Calculated properties

[HISS + transition-state theory with r2SCAN prefactors] interstitial H in a non-crystalline In-Ga-Mg mixed oxide (In:Ga:Mg = 1:1:1 by moles of metal), 154-atom sample no. 4 (remark: a learned potential made the glass; the activation energy is too high, to judge by measurements on In-Ga-Zn oxides): Arrhenius E_a of defect diffusivity D, charge +1, 100–400 °C = 1.47 eV, log10 of the diffusion pre-exponential factor D_0 in cm²/s, charge state +1, 100 to 400 °C = -0.7
[HSE06 on r2SCAN geometries] amorphous In-Ga-Zn oxide (In:Ga:Zn = 1:4:1), Ga atom (bonded to 4 O; 2.56 Å from the defect) at interstitial H (charge -1; as H on metal; nearest metals In at 1.7 Å, Ga at 2.6 Å, In at 2.7 Å, Ga at 2.8 Å and Zn at 2.8 Å) (remark: such values missed their lab check; a learned potential made the glass; usually not the lowest form at this charge): ⁷¹Ga quadrupolar coupling constant C_Q = -8.3 MHz
[DFT-HSE06] an O vacancy with added N near the interface of Al2O3 on GaN(0001), 1.1 Å into the amorphous Al2O3 from interface 2, the N face, (000-1), of GaN against Al2O3 (remark: one site in one model): total spin moment in charge state 0 = 1 Bohr magnetons, length of the shortest bond formed by the N atom, with Al, charge state 0 = 1.848 angstrom, intrinsic atomic orbital (IAO) partial charge of N in charge state 0 = -0.75 e, max. Hirshfeld spin per atom (N, q = 0) = 0.72 Bohr magnetons
[LAK ΔSCF on r2SCAN geometries] amorphous In-Zn oxide (In:Zn = 5:1), Zn atom (neighbours O at 1.98, 1.98, 2.00 and 2.04 Å; nearest metal In at 3.10 Å; 2.34 Å from the defect) at interstitial H (charge +1; as a hydroxyl; nearest metals Zn at 2.3 Å, Zn at 2.3 Å, In at 2.5 Å, In at 2.6 Å and In at 2.7 Å) (remark: not checked against measurements; a learned potential made the glass; without the cell's charged background, about 0.2 eV higher per unit of positive charge): Zn 2p binding energy relative to the average for zinc in the defect-free film = 0.49 eV